Computed values

Calculations on Al2C3Mn5 in R-3m, #166 with PET-OMat-S (machine-learned potential) yield a bulk modulus B of 164 GPa.